DFT results

compound, method, remark, adsorption energy from the free atom (negative if bound) [eV]
single cobalt atom on the (100) face of copper, PBEsol, the same calculation in r2SCAN+rVV10 missed its lab check on metal adatoms, -3.704